{"compound": "Ir(CO)4 + OH abstraction channel of the gas-phase O + IrH(CO)4 reaction", "method": "transition-state theory with Eckart tunneling on CCSD(T)//ωB97X-D3(BJ)", "remark": "not checked against measurements; overstated, as the saddle lies below the reactants; strong spin-orbit coupling is left out; its basis overbinds saddles with such heavy atoms, so the barrier is probably too low", "log10 k_HPL at 100 °C (k in cm³/molecule/s)": -12.4, "log10 k_HPL at 200 °C (k in cm³/molecule/s)": -12.2, "log10 k_HPL at 300 °C (k in cm³/molecule/s)": -12.1, "log10 k_HPL at 400 °C (k in cm³/molecule/s)": -12.0}